DFT results

HISS run on missing Si atom near the Al2O3/4H-SiC(0001) interface, 4H-SiC(0001) Si face against Al2O3, interface 1, 5.9 Å into the 4H-SiC, 4 C nearest neighbours (remark: one site in one model; shallow levels aren't counted; the defect moves or rebonds away from this site) finished: stable charge state at the VBM of 4H-SiC = 2 e, stable charge state at the CBM of 4H-SiC = -4 e
DFT-HSE06 run on interstitial C near the interface of nitrided SiO2 on the polar faces of 4H-SiC, 0.6 Å into the amorphous SiO2 from interface 2, the C face, (000-1), of 4H-SiC against nitrided SiO2, bonded to 1 C + 3 Si at charge +2, bonded to 1 C + 2 Si at charge -4 (remark: one site in one model; shallow levels aren't counted; includes a wider rearrangement of the stack; its depth differs with its charge) finished: stable charge state at the VBM of 4H-SiC = 2 e, stable charge state at the CBM of 4H-SiC = 0.00 e